Simulation summary

- orthorhombic BaLaCd10 (space group Pmmm, #47): DFT-PBEsol enthalpy of formation -0.19 eV per atom
- trigonal GaAlPSb (space group P3m1, #156): MACE-MPA-0 (machine-learned potential) enthalpy of formation -0.25 eV per atom
- rhombohedral CdTi2SnO6 (space group R3, #146): LAK (remark: doubtful: it includes the strain energy of another functional's geometry) enthalpy of formation -2.54 eV per atom
- hexagonal SnHgSe2 (space group P-6m2, #187): PET-OMat-S (machine-learned potential) (remark: doubtful: it includes the strain energy of another functional's geometry) enthalpy of formation -0.12 eV per atom
- monoclinic Ni3Cu3Sn2 (space group Pm, #6): DFT (r2SCAN) enthalpy of formation -0.05 eV per atom
- LiLaMgP2 (space group Pmmm): WC (remark: doubtful: it includes the strain energy of another functional's geometry) enthalpy of formation -0.92 eV per atom
- orthorhombic Co2InNi (space group Cmmm, #65): DFT-PBE (remark: doubtful: it includes the strain energy of another functional's geometry) enthalpy of formation 0.28 eV per atom
- Ta3Mo3Si2C4 (space group P3m1): DFT-PBE (remark: doubtful: it includes the strain energy of another functional's geometry) enthalpy of formation -0.38 eV per atom